[PBE] L10 FeNi in P4/mmm, (1 1 0) face, 7.1-Å-thick slab: work function Φ = 4.57 eV
[PBE] tetragonal Li-Cu compound LiCu3 in I4/mmm, (1 0 0) face, 5.5-Å-thick slab: work function Φ = 3.95 eV